Simulation summary

| crystal | space group | system | method | remark | result |
|---|---|---|---|---|---|
| originally adsorbate-free (111) facet of bixbyite Y$_{2}$O$_{3}$ after an uptake of 4.6 HF per nm² | - | removal of one surface atom as YF3(g), 1.94 nm² cell | RPBE//r²SCAN+rVV10 | not checked against measurements; a rebuilt layer, which a real surface needn't reach; an upper bound | removal energy (at the easiest site found, with any ligands taken from the surface) 4.50 eV |
| AlTi | P4/mmm, #123 | C$_\text{i}$ center, under 1 bar each of CH4 and H2, if no compound forms | r²SCAN+rVV10 on rescaled r²SCAN geometries | not checked against measurements; run without spin, though r2SCAN would give the crystal moments; beyond the dilute limit, so only a formal value | log10 of the solubility in C atoms per host atom (100 °C) 4.0; log10 of the solubility in C atoms per host atom (400 °C) 4.4; log10 of the solubility in C atoms per host atom (800 °C) 4.8 |